With r2SCAN+D3(BJ), we obtain for AlB3N2P2 (space group Cm) a calculated lowest direct bandgap of 2.206 eV.
With GGA-PBEsol, we obtain for the Cs2SnCl3Br(100) surface (space group I4mm) (slab thickness = 8.2 Å) a calculated lowest direct bandgap of 2.026 eV.